Y4AuCSb in Cmcm / DFT (r2SCAN) / calculated band gap with spin-orbit coupling 0.00 eV
BaAu2GaSi in P4/nmm / DFT (r2SCAN) / calculated band gap with spin-orbit coupling 0.00 eV
V2CTe2 in P-3m1 / hybrid DFT (HSE06) / calculated band gap with spin-orbit coupling 0.00 eV
PbGeSbO6 in P-31c / hybrid DFT (HSE06) / calculated band gap with spin-orbit coupling 0.00 eV